First-principles data

- ordered Hf₀.₅Zr₀.₅O₂ (Pc, no. 7), Ta atom occupying a Hf lattice site (Ta(Hf)), polar orthorhombic phase, Hf and Zr in alternate (001) planes, charge -1, spin 1, about C1 symmetry, nucleus: Ta with 7 O at 2.11 to 2.30 Å, part of the defect and with the most spin: r2SCAN on HSE06 geometries (remark: transition-metal guests' couplings missed their lab check; the orbital term is left out, and may be large; the isotropic part lacks core polarization; in a test radical the isotropic part was over 25% off the all-electron value) dipolar hyperfine coupling constant of ¹⁸¹Ta (T in A∥ = a_iso + 2T) 12.8 MHz
- As at the Σ7 (321)/[-111] symmetric tilt GB in bcc Mo, one impurity atom per 0.93 nm²: PBEsol (remark: only its sign in r2SCAN was checked against measurements) ΔW_sep per solute atom (Rice-Wang), solute at the most stable site of either fracture surface, negative for embrittlement -1.64 eV
- amorphous La2Si2O7, one Ne atom, at one cell's bottleneck, centred 1.87 Å from the nearest atom of the undisturbed glass, closest contact Ne to O 2.37 Å: rev-vdW-DF2 on r2SCAN+rVV10 geometries (remark: not checked against measurements; a learned potential made the glass; bonds of the glass change; the gas only turns or shifts at the saddle; the top is approximate, as no saddle converged) energy barrier for permeation from the gas phase to the highest saddle point on the most favourable path through the glass 1.53 eV
- the reaction Ti(N(CH3)2)2Cl2* → Ti(N(CH3)2)Cl2* + N(CH3)2* on Al-terminated Al3Ti(110) precovered with 17.1 Al per nm², 1.4 nm² cell: optB88-vdW//rev-vdW-DF2 (remark: the same calculation in rev-vdW-DF2 missed its lab check on clean surfaces' barriers; no saddle was found on the path) peak energy of the proposed reaction pathway with respect to the gaseous reactant -0.71 eV, peak energy shift ΔE_peak vs. the clean surface (proposed path, gas-referenced energies) 0.87 eV
- Cl-doped 2H-MoSe₂ (P63/mmc) with 1.56% of Se sites substituted (5.0×10²⁰ cm⁻³), bulk, supercell with neutral dopants, fixed undoped r2SCAN+rVV10 lattice, Wyckoff site symmetry 3m, spin-orbit coupling omitted: r2SCAN on r2SCAN+rVV10 geometries (remark: not checked against measurements; another form is close in energy, and other methods may prefer it) undoped-host energy of the conduction valley 0.25 of the way from K toward H, measured from the CBM 0.179 eV, change on doping of the conduction-band valley energy at 0.25 from K to H relative to EC 0.065 eV, energy depth of the K valence valley under the valence band edge, undoped host 0.323 eV, variation with doping of the valence-band valley depth at K below the VB maximum -0.007 eV
- zinc-blende GaP, Ni atom occupying a Ga lattice site (Ni(Ga)), spin-polarized, total moment 2 μB at charge state -1 and 1 μB at charge state -2: HISS (remark: this method missed its lab check) charge-state transition level (−1/−2) referenced to the VBM 1.86 eV, charge-state transition level (−1/−2) under the CBM 0.68 eV; vs observed: GaP (F-43m): defect level above the valence band = 1.55 eV (for Ni, double acceptor (-/=)), defect level below the conduction band = 0.82 eV (for Ni, second acceptor, substitutional, DLTS and transient capacitance)
- SiN:H (Si-rich, amorphous, H content 13 at.%, model Si₅₂N₅₆H₁₆), one triplet O2 molecule, at the minimum-energy site of one simulation cell, centre 2.36 Å from the closest atom of the guest-free glass, closest contact O···H = 2.46 Å: rev-vdW-DF2 on r2SCAN+rVV10 geometries (remark: not checked against measurements; the glass is a bond-switching model; the search can miss sites where the gas takes an electron or reacts) ΔE_sol (free gas → dissolved state, negative if exothermic) -0.24 eV
- cobalt silicide (CoSi) (P2₁3, no. 198), substrate-free layer, 0.76 nm thick, parallel to the (111) plane, asymmetric 12-layer slab, Co-terminated top cut 0.71 Å above the underlying Si layer, ordered F adlayer of 3 atoms nm⁻² on top: RPBE on rescaled r2SCAN geometries (remark: not checked against measurements) surface binding energy per adsorbed F atom with respect to ½ F₂ (negative if favourable, not ZPE-corrected) -3.40 eV